Computed values

According to ωB97M-V/SMD//B3LYP-D4 with no outer waters, [VOF(OH)₃]2- (solvent: water) (distorted square pyramidal, doublet) has a V–F Wiberg BO of 0.42, a V–O(oxo) WBI of 1.72, a minimum vanadium–hydroxide Wiberg bond index of 0.55 and a highest Wiberg bond index (WBI) between V and a hydroxide ligand of 0.57.